With optB88-vdW, we obtain for Nb at the In position (Nb_In) in Pd3In in #221 (1 in 8) (remark: doubtful: it includes the strain energy of another functional's geometry) a substitution energy E_sub of -0.91 eV.
With WC, we obtain for Ge at the As position (Ge_As) in B3As2Sb in #119 (1 in 10) (remark: doubtful: it includes the strain energy of another functional's geometry) a substitution energy E_sub of 0.73 eV.
With HSE06, we obtain for O at the P position (O_P) (site 3 of 3) in Al7N4P3 in #8 (1 in 6) (remark: doubtful: it includes the strain energy of another functional's geometry) a substitution energy E_sub of -3.18 eV.
Calculations on Cr at the Si position (Cr_Si) in β-K2SO4-type dibarium silicate (1 in 4) with r2SCAN yield a substitution energy E_sub of 3.42 eV.